## La6P5F [C2/m, no. 12]
r2SCAN+rVV10 results
elastic constant C44: 54.1 GPa
elastic constant C55: 55.6 GPa
elastic constant C66: 41.6 GPa
elastic constant C15: -17.4 GPa
elastic constant C25: 16.5 GPa
elastic constant C35: 0.4 GPa

## Ta2RuPt [I4/mmm]
r2SCAN meta-GGA results
electronic density of states at the Fermi level N(EF): 0.61 per eV per atom

## C17H17BrO4 [P-1, no. 2]
r2SCAN+rVV10 results
me*: 14.00 m₀

## Mg2Rh4Ga3 [C2/m, no. 12]
r2SCAN meta-GGA results
perceptual lightness L*: 77
CIELAB a*: -1
b* value: 3
chroma in the CIE L*a*b* colour space: 3